Simulation summary

ordered W0.5Mo0.5Se0.125S0.125Te1.75 (#1); r2SCAN+rVV10; average distance from S to its 3 nearest neighbors: 2.431 Å
Nb2TiVS2O6 (#38); r2SCAN; average distance from S to its 3 nearest neighbors: 2.419 Å
Hf2SeS3 (Pm); r2SCAN+D3(BJ); average distance from S to its 3 nearest neighbors: 2.541 Å; average distance from Se to its 3 nearest neighbors: 2.665 Å
ordered Mo0.75W0.25SeS (#8); r2SCAN+D3(BJ); average distance from S to its 3 nearest neighbors: 2.400 Å; average distance from Se to its 3 nearest neighbors: 2.527 Å